DFT results

4H-SiC, H-vacancy pair (H_i–V_Si), 4H polytype, charge 0, spin 3/2, on the hexagonal site of Si, about C3v symmetry, nucleus: Si with 4 C at 1.84 to 1.89 Å, 1.84 Å from the atom with the most spin, mean of 6 alike
functional: DD-PBE0 on HSE06 geometries
remark: a state with opposed spins is lower; not HSE06's ground state; the isotropic part lacks core polarization
²⁹Si isotropic hf coupling (A_xx + A_yy + A_zz)/3: 9.92 MHz
anisotropic ²⁹Si hyperfine constant b (A∥ = a + 2b): 0.15 MHz

hydroxylated α-Al2O3(0001), with 15.3 bridging OH per nm², O atom (in C2H6AlO3; bonded to C and O; accepting an H bond from O) of the adsorbed product of the step O-AlMe2* + O3 → O-AlMe(OOOMe)* (earlier: AlMe3 monomer binds at O-H and loses Me as CH4), coverage 0.73 per nm²
functional: r²SCAN ΔSCF on r²SCAN+rVV10 geometries
remark: not checked against measurements; the product may have lower forms; less sure, as electrons probably drifted into a level that the hole pulls down
O 1s XPS chemical shift referenced to the O-bonded O atom of gas-phase O3: -4.19 eV
core-hole relaxation part of ΔE_B(O 1s) w.r.t. O bound to a neighbouring O in gas-phase O3: -1.92 eV

a-InGaZnO4 at a low density of 5.53 g/cm³, Zn atom (neighbours O at 1.97, 2.00, 2.02, 2.08 and 2.27 Å; nearest metal Ga at 2.77 Å; 2.77 Å from the defect) at interstitial H (charge 0; as H on metal; nearest metals Zn at 1.8 Å, Zn at 1.8 Å, Zn at 2.8 Å, Ga at 3.1 Å and Ga at 3.1 Å)
functional: r²SCAN
remark: a learned potential made the glass; the structure isn't a minimum in HSE06; this form is never the stable one in HSE06
s contribution to the local spin moment in the PAW sphere: -0.002 electrons
p contribution to the atom's net spin in its projector augmented-wave (PAW) sphere: -0.002 electrons
l = 2 spin population in the atom's PAW augmentation sphere: 0.003 electrons

single platinum adatom at the B-type step edge, with its triangular microfacet, on copper (111)
functional: transition-state theory on RPBE with r²SCAN+rVV10's prefactor
remark: the same calculation in r2SCAN+rVV10 missed its lab check on barriers; the adatom is metastable, as it's lower once it enters or rearranges the surface; only a scale, as the barrier is under 3 kT
rate constant k(25 °C) per path for terrace hops: 3.2e+11 s⁻¹
rate constant k(100 °C) per path for terrace hops: 4.2e+11 s⁻¹
rate constant k(250 °C) per path for terrace hops: 5.8e+11 s⁻¹
rate constant k(400 °C) per path for terrace hops: 6.9e+11 s⁻¹

COOH* → CO2* + H* on the Si-terminated tetragonal MoSi2(112) surface
functional: RPBE//rev-vdW-DF2
remark: not checked against measurements
reaction energy E_rxn, non-interacting separate adsorbates: -0.83 eV

step in which adsorbed MoBr4 and adsorbed Si react to give adsorbed MoBr3 and adsorbed SiBr on Mo(110)
functional: harmonic transition-state theory on RPBE//rev-vdW-DF2
remark: the barrier may be far too high, as the path may not begin at the reactant's lowest pose; only an estimate, as no saddle converged; a reactant or product has no intact minimum
log10 of the forward rate constant in s⁻¹ at 200 °C, per site at unit coverages: -3.4
log10 of the forward rate constant in s⁻¹ at 300 °C, per site at unit coverages: -0.6
log10 of the forward rate constant in s⁻¹ at 400 °C, per site at unit coverages: 1.4

hydroxylated monoclinic ZrO2(-111), with 4.5 bridging OH per nm², reaction O-H* + Hf(NMe2)4 → O-Hf(NMe2)3* + HNMe2 (Hf(NMe2)4 = tetrakis(dimethylamido)hafnium) at a full inhibitor layer of butanal (bound by butanal + H* → C4H9O*; 3.0 per nm²), less one molecule per cell,, 1.33 nm² cell, gas at 10 Pa
functional: transition-state theory on rev-vdW-DF2//r²SCAN+rVV10
remark: not checked against measurements; an unconfirmed saddle; with estimated vibrations
Arrhenius activation energy of the surface reaction starting from the adsorbed state at 250 °C: 0.47 eV
common logarithm of the forward reaction rate coefficient (per second, from the adsorbed state) at 250 °C: 8.6
common logarithm of the rate coefficient for the reverse process (per second) at 250 °C: 10.0
decadic logarithm of the reaction probability per incident molecule at 250 °C: -2.9

bare MgO(100), surface Mg atom (bonded to 5 O, and to N of the adsorbate; 0.1 Å above the adsorbate-free surface's top heavy atom) beside intact adsorbed HNMe2, coverage 0.71 per nm²
functional: PBEsol ΔSCF on r²SCAN+rVV10 geometries
remark: its calibration, in a metal, may not carry over
Mg 2p3/2 binding energy (referenced to the vacuum level of the adsorbate-free surface, calibrated to one measured line): 53.37 eV

splitting of chemisorbed Al(CH3)2ClI into adsorbed Al(CH3)2Cl and an iodine adatom on Al-terminated Al3Ta(110)
functional: harmonic transition-state theory on optB88-vdW//rev-vdW-DF2
remark: the same calculation in rev-vdW-DF2 missed its lab check on barriers; an earlier saddle may be higher; only an estimate, as no saddle converged
200 °C forward rate constant, log10(k/s⁻¹): 10.2
300 °C forward rate constant, log10(k/s⁻¹): 10.4
400 °C forward rate constant, log10(k/s⁻¹): 10.5
log10 of the site-normalized backward rate constant in s⁻¹ at unit coverages, 300 °C: 8.9

wurtzite AlN with Ca on 12.5% of the cation sites and compensating vacancies on 4.17% of the N sites, stress-free, one quasi-random Al42Ca6N46 cell
functional: r²SCAN+rVV10
remark: not checked against measurements
lattice constant a: 3.178 Å
cell parameter c: 5.010 Å

reaction CHC* → CH* + C* on Si-terminated ZrSi2(021) (axes c < a < b)
functional: RPBE//rev-vdW-DF2
remark: not checked against measurements
reaction energy E_rxn, non-interacting separate adsorbates: -0.70 eV

α-cristobalite SiO2(101) with a single-silanol density of 4.9 nm⁻², gain peak (mostly the antisymmetric C-H stretch of CH3 bonded to C) in the infrared difference spectrum (after less before, reacting groups only, field normal to the surface, 20 cm-1 line width) of the step O-H* + Si(nPr)(OMe)3 → O-Si(nPr)(OMe)2* + MeOH, 1.6 nm² per periodic cell
functional: r²SCAN+rVV10
remark: not checked against measurements; the product may have lower forms
height-matched single-line IR intensity gained per simulation cell: 26 km/mol

antipolar orthorhombic (Pbca) Hf0.5Zr0.5O2 with Cd on 6.25% of the cation sites and compensating vacancies on 3.12% of the O sites, stress-free, one quasi-random Hf15Zr15Cd2O62 cell
functional: r²SCAN
remark: not checked against measurements
smallest pseudocubic lattice constant: 5.022 Å
intermediate pseudo-cubic cell parameter: 5.115 Å
max(a_pc, b_pc, c_pc): 5.261 Å

few-layer MoS2 (5 layers, AbA BcB AbA BaB AbA stacking order), atomic planes listed from the bottom, A/B/C for anions and a/b/c for cations
functional: HSE06 on r²SCAN+rVV10 geometries
remark: not checked against measurements
zone-center VBM energy with the top-side vacuum level set to zero: -5.743 eV
share of the VBM partial charge density in layer 1 from the bottom: 9 %
share of the VBM partial charge density in layer 2 from the bottom: 38 %
share of the VBM partial charge density in layer 3 from the bottom: 35 %
share of the VBM partial charge density in layer 4 from the bottom: 15 %
share of the VBM partial charge density in layer 5 from the bottom: 3 %

cubic Ni (Fm-3m, no. 225), cadmium as a solute on the (111) face, vicinal (332) face without reconstruction, 11.3 Å terraces separated by close-packed B ledges (triangular microfacets), one ledge-attached Cd adatom per 7.3 Å of ledge
functional: PBEsol
local magnetic moment on Cd: 0.0 μ_B

perovskite SrTiO3 with 2 N substituting for O and 1 O vacancy per 4 formula units, most stable configuration found, fully relaxed cell, P1 symmetry
functional: PBEsol
remark: not checked against measurements
lowest non-acoustic phonon frequency at the gamma point (19-atom cell, LO-TO splitting omitted): 62 cm⁻¹
frequency of the hardest optical Γ mode in the 19-atom cell with no LO-TO correction: 976 cm⁻¹